formula	symmetry	system	functional	remark	result
2H-silicon carbide	-	N substitutional on C, in the growth environment that most promotes this defect	r2SCAN with HSE06 band edges	further charges may be stable	formation energy with Fermi level at valence band top (charge +1) -1.16 eV; formation energy with Fermi level at valence band top (charge 0) 1.95 eV
zinc selenite	Pnma, #62	H interstitial	r2SCAN with HSE06 band edges	-	emission width at 300 K (hole capture at charge 0) 0.73 eV